Simulation summary

Calculations on the reaction O-H* + TiCp(OMe)3 → O-Ti(C5H5)(OMe)2* + MeOH (first ligand exchange) on hydroxylated anatase TiO2(001), with 4.7 terminal OH per nm² (1.28 nm² cell) with r²SCAN+rVV10 yield a Bader charge of the reacting H atom at the transition state of 0.65 e and a Bader charge of the reacting Ti atom at the transition state of 2.15 e. Calculations on the reaction O-H* + O-Cu(acac)* → (O)2Cu* + Hacac (later ligand exchange; following O-H* + Cu(acac)2 → O-Cu(acac)* + Hacac; the grafted Cu is bonded to one O and one OH of the surface) on amorphous SiO2 with 4.1 OH per nm² (1.45 nm² cell) with r²SCAN+rVV10 (remark: one patch of a glass that a learned potential made) yield a Bader charge of the reacting H atom at the transition state of 0.65 e and a Bader charge of the reacting Cu atom at the transition state of 1.27 e. Calculations on the reaction O-H* + WF6 → O-WF5* + HF (first ligand exchange) on hydroxylated hexagonal La2O3(0001) surface with 10.0 OH/nm² (1.20 nm² cell) with r²SCAN+rVV10 (remark: other bonds change too) yield a Bader charge of the reacting H atom at the transition state of 0.66 e, a Bader charge of the reacting W atom at the transition state of 3.31 e and a Bader charge of the reacting F atom at the transition state of -0.72 e. Calculations on the reaction O-H* + SiH2Cl2 → O-SiH2Cl* + HCl (first ligand exchange) on hydroxylated bixbyite In2O3(111), with 3.4 bridging OH per nm² (1.78 nm² cell) with r²SCAN+rVV10 (remark: the saddle covers only part of the step; charges from the smooth valence density) yield a Bader charge of the reacting H atom at the transition state of 0.67 e, a Bader charge of the reacting Si atom at the transition state of 2.78 e and a Bader charge of the reacting Cl atom at the transition state of -0.74 e. With r²SCAN+rVV10, we obtain for the reaction O-H* + YCp3 → O-Y(C5H5)2* + CpH (first ligand exchange) on bixbyite Y2O3(111) with a bridging hydroxyl coverage of 3.1 OH/nm² (1.94 nm² cell) a Bader charge of the reacting H atom at the transition state of 0.36 e and a Bader charge of the reacting Y atom at the transition state of 2.08 e. Calculations on the reaction O-H* + Cu(acac)2 → O-Cu(acac)* + Hacac (first ligand exchange) on hydroxylated monoclinic HfO2(-111) with 2.3×10¹⁴ cm⁻² terminal and 2.3×10¹⁴ cm⁻² bridging OH groups (1.31 nm² cell) with r²SCAN+rVV10 (remark: crowded by its periodic images) yield a Bader charge of the reacting H atom at the transition state of 0.66 e and a Bader charge of the reacting Cu atom at the transition state of 1.26 e.